DFT results

Within r²SCAN, MgZn4S5 (space group P3m1) is found to have a phononic thermal conductivity κ_ph parallel to the crystallographic a axis at 300 K from the BTE at the r2SCAN level of 22.96 W/(m K), a lattice contribution to the thermal conductivity along b at 300 K (Boltzmann transport, r2SCAN meta-GGA) of 22.96 W/(m K), a κ_L,c(300 K) from DFT (r2SCAN) + phonon BTE of 13.07 W/(m K), a phonon mean free path at 50% cumulative lattice thermal conductivity at 300 K (BTE, r2SCAN) of 245.8 nm, a r2SCAN-BTE orientationally averaged lattice thermal conductivity at 300 K in the isotopically pure limit of 20.64 W/(m K) and a four-phonon scattering rate of heat-carrying phonons normalized to their total rate at 300 K (Boltzmann equation, r2SCAN functional) of 11.5 %.

Nb5Se8 (space group C2/m) was studied in LDA, where its compression modulus equals 75 GPa.

Within r²SCAN, Sr4SnN4 (space group P-1) is found to have an α_V/3 at 300 K (r2SCAN, full QHA) of 10.0 ×10⁻⁶ K⁻¹ and a percentage of the positive CTE contribution offset by negative-Grüneisen modes at 300 K (r2SCAN) of 0.00 %.

Within r2SCAN+rVV10, HgZn2S3 (space group Cmc2_1) is found to have an E_form of -0.71 eV atom⁻¹.

InSbS3 (space group P2_1/m) was studied in r2SCAN+rVV10, where its V/N equals 24.0 Å^3/atom.

Co5Ga6 (space group Immm) was studied in r²SCAN, where its E_form equals -0.18 eV atom⁻¹.

Within r2SCAN+rVV10, SrSn3Te4 (space group P4/mmm) is found to have a calculated Kane energy parameter of the lowest vertical band-to-band transition of 1.70 eV.

Within r2SCAN+rVV10, Fe7Co (space group Im-3m) is found to have a largest atomic magnetic moment of 2.81 μ_B, a saturation magnetic polarisation J_s of 2.56 T, a Fermi-level spin polarization magnitude of 65 % and an E(lowest non-FM order) − E(FM) of 181 meV per magnetic atom.

Within r²SCAN, ordered V5Ge1.5Si1.5 (space group Fmm2) is found to have a ρ of 6.31 g/cm^3, a formation energy ΔE_cp relative to the most competing phases of 37 meV/atom, a crystal binding energy relative to isolated atoms of 5.02 eV atom⁻¹ and a DOS at E_F of 0.39 per eV per atom.

Mg2HfZr2 (space group I4/mmm) was studied in r²SCAN, where its V/N equals 22.6 Å^3/atom.

Within derived from Eliashberg theory (on r2SCAN's linear response, with PBEsol's spin-orbit correction), LiBa2Sn6 (space group P-3m1) is found to have a μ₀H_c(0 K) of 32 mT.

Within r²SCAN, the (010) surface of YBiO4 (space group P2/c) is found to have a γ_surf of 1.03 J m⁻².

Within r²SCAN, Ra3Co(CN)3 (space group P6_3/m) is found to have a ρ of 6.11 g/cm^3, a formation energy ΔE_cp relative to the most competing phases of -90 meV/atom and a crystal binding energy relative to isolated atoms of 5.25 eV atom⁻¹.

Within r²SCAN, ZrNb3N4 (space group Pm-3m) is found to have a ratio of the second-largest to the largest principal plasma energy of 1, a solar absorptance of a flat surface of 13 %, a luminous transmittance in daylight (10 nm film) of 44 %, a plasmonic quality factor −ε_1/ε_2 at 633 nm of 3.51, a reflectivity R(λ = 633 nm) of 89 % and a polarization contrast in reflectance at 633 nm of 0 points.

Within r²SCAN, Ca4Pd5PtP6 (space group Immm) is found to have a compression modulus of 111 GPa.

Ni (space group Fm-3m) was studied in r²SCAN, where its modulus of elasticity in shear equals 110 GPa and its modulus of elasticity in tension equals 283 GPa. Measurements on it find a shear modulus of 76 GPa (electroformed) and a Young's modulus of 207 GPa (fcc, average).

Within r2SCAN+D4, MoSeS (space group P-3m1) is found to have a V/N of 19.6 Å^3/atom.

Y2MoRu3 (space group R-3m) was studied in r2SCAN+rVV10 (remark: the magnetic order is undecided), where its largest atomic magnetic moment equals 0.30 μ_B, its saturation magnetic polarisation J_s equals 0.08 T, its Fermi-level spin polarization magnitude equals 8 % and its E(lowest non-FM order) − E(FM) equals 0.0 meV per magnetic atom.

Rb2CuTaTe4 (space group Fddd) was studied in Boltzmann equation in the hybrid HSE06, where its HSE06 mean relative line width of the phonon modes at 300 K from the Peierls-Boltzmann equation equals 11.21 %.

Within r2SCAN+DMFT at 600 K with a fixed double counting, paramagnetic, with an assumed rate for phonons, Fe5Ga2Si (space group C2/m) (double counting: fixed, bands: r2scan, kelvin: 600) is found to have an electrical resistivity at 600 K from dynamical mean-field theory of 117 uOhm cm.

Within phonons alone in r2SCAN, at 300 K, Sc3Cu4Ge4 (space group Immm) is found to have an electron λ_mfp (300 K, r2SCAN) of 16.1 nm.

Mo3N2 (space group R-3m) was studied in r²SCAN, where its E_form equals -0.42 eV atom⁻¹.

Within r2SCANh, of the electrons alone, at long wavelengths, pyrochlore Lu2Sn2O7 is found to have a birefringence magnitude of 0.000 and a RI of 1.970.

Within r²SCAN, Sc2VCo3 (space group R-3m) is found to have a magnetization M of 0.00 μ_B/atom.

YS (space group Pm-3m) was studied in r²SCAN, where its magnetization M equals 0.35 μ_B/atom.

Within r²SCAN, HgGaSbTe (space group R3m) is found to have a r2SCAN λ_ep at a hole doping of 0.05 h⁺/atom of 0.184, a logarithmic average frequency of the Eliashberg function α²F(ω) from r2SCAN with 0.05 doped holes per atom of 8.0 meV, a superconducting critical temperature T_c at a hole doping of 0.05 per atom (anisotropic theory, r2SCAN) of 0.0 K and a SC transition temperature (r2SCAN, hole-doped, 0.05 h⁺/atom) of 0.0 K.

The (11-20) surface of Zr5Pb3 (space group P6_3/mcm) was studied in r²SCAN, where its γ_surf equals 1.42 J m⁻².

Th6NiC4 (space group Cmcm) was studied in r²SCAN, where its Drude plasma frequency calculated with r2SCAN equals 2.77 eV, its ρ(300 K) for 8 nm × 8 nm wire from r2SCAN equals 89.0 uOhm cm, its phonon-limited resistivity at 77 K from the Ziman formula (r2SCAN) equals 17.40 uOhm cm, its r2SCAN Drude scattering time τ at 300 K equals 5.6 fs, its temperature coefficient of the phonon-limited resistivity at 300 K equals 0.379 % per K and its resistivity ratio of the least conductive to the most conductive direction at the r2SCAN level equals 3.20.

Within r²SCAN, Cu2ZnGeSe2S2 (space group Pmn2_1) is found to have a V/N of 20.1 Å^3/atom.

Within PBEsol, NaHf4N5 (space group Immm) is found to have an electrical resistivity of a square nanowire 8 nm wide at 300 K of 34.2 uOhm cm.

The (100) surface of ScNi2 (space group Fd-3m) (no spin) was studied in r²SCAN, where its γ_surf equals 2.04 J m⁻².

Within HSE06, Ga4SnSb2Se (space group I-4) is found to have a calculated E_g^dir of 0.44 eV.